Computed values

α-GaN, point defect Os(Ga), charge +2, spin 1/2, about Cs symmetry, nucleus: Ga with 4 N at 1.92 to 2.03 Å, 3.29 Å from the atom with the most spin, mean of 2 alike | PBEsol on HSE06 geometries | ⁶⁹Ga quadrupole coupling constant: 26.0 MHz | net unpaired spin inside the atomic Voronoi polyhedron: 0.009 electrons
beta-Ga2O3 in C2/m, Li on Ga's site next to S on O's site, charge +1, spin 1/2, on the Ga site with 4 O at a mean 1.84 Å and the O site with 3 Ga at a mean 1.91 Å, about C1 symmetry, nucleus: Ga with 4 O at 1.81 to 1.94 Å, 2.94 Å from the atom with the most spin | r2SCAN on HSE06 geometries (remark: this charge is never the stable one) | ⁶⁹Ga quadrupole coupling constant: 45.4 MHz | net unpaired spin inside the atomic Voronoi polyhedron: 0.003 electrons